Dy3Mn2Co7 (R-3m) was studied in r2SCAN (remark: 4f moments left out), where its magnetic moment equals 1.29 μB per atom.
Within r2SCAN, the (100) surface of MnRh4In3 (P4/mmm) (remark: on the MnRh2In side of (100), O next to Mn, H to Rh) is found to have an activation barrier E_a for H2O(ads) dissociation calculated with the r2SCAN functional of 0.62 eV, an activation barrier E_a for dissociative adsorption of H2O(g) calculated with the r2SCAN functional of 0.16 eV and a r²SCAN transition state energy for dissociative chemisorption of H2O of 0.156 eV.
Within r2SCAN+rVV10, Er7Ni2Te2 (Imm2) is found to have an enthalpy of formation of -0.76 eV atom⁻¹.
triclinic ZnSnF4 (P-1) was studied in r2SCAN+rVV10, where its mass density equals 5.47 g/cm3, its formation energy with respect to competing phases equals 13 meV atom⁻¹ and its cohesive energy of the solid equals 3.97 eV atom⁻¹.
stannite-type Cu2CdGeTe4 was studied in r2SCAN+rVV10, where its mass density equals 6.05 g/cm3, its formation energy with respect to competing phases equals 13 meV atom⁻¹ and its cohesive energy of the solid equals 3.14 eV atom⁻¹. In experiments on it, the density is 6.12 g/cm³ (stannite, 300 K, X-ray).
Within r2SCAN, rhombohedral Ag24S8BrF7 (R3) is found to have an enthalpy of formation of -0.50 eV atom⁻¹.
monoclinic Li2Ga7 (Cm) was studied in HSE06, where its calculated lowest direct bandgap equals 0.91 eV.
The (100) surface of Bi2Os2O7 (Fd-3m) was studied in r2SCAN, where its surface energy equals 0.81 J/m^2.
The (111) surface of cubic Zr2Rh6H (Fm-3m) was studied in RPA, on RPBE's structures, where its CO adsorption energy (RPA) equals -1.86 eV.
Within the study of adsorption in BEEF-vdW (on RPBE's structures), the (10-10) surface of Ta2GaC MAX phase (P63/mmc) (slab: large) is found to have a Bayesian error estimate σ for the adsorption energy of hydrogen (BEEF-vdW) of 0.08 eV.
orthorhombic gallium(II) oxide (Imm2) was studied in r2SCAN, where its mass density equals 4.65 g/cm3, its formation energy with respect to competing phases equals 37 meV atom⁻¹ and its cohesive energy of the solid equals 4.57 eV atom⁻¹.
orthorhombic W7Mo5 (Cmmm) was studied in r2SCAN, where its enthalpy of formation equals 0.00 eV atom⁻¹.
rhombohedral Sc4ZnAl3 (R-3m) was studied in r2SCAN, where its shear modulus equals 48 GPa and its elastic modulus equals 121 GPa.
Within r2SCAN+rVV10, anti-Ruddlesden-Popper Ca4P2O is found to have a magnetic moment of 0.00 μB per atom.
Within r2SCAN, the (111) surface of monoclinic ordered ZnSiSb1.5P0.5 (C2) is found to have a surface energy of 0.72 J/m^2.
The (100) surface of tetragonal TiSn4O10 (P-421m) was studied in r2SCAN, where its surface energy equals 1.33 J/m^2.